Calculated properties

formula & space group & functional & optical dielectric constant (real part, 633 nm) & optical dielectric constant (imaginary part, 633 nm) \\
\hline
PrRuSi & P4/nmm, No. 129 & r2SCAN & 8.0 & 14 \\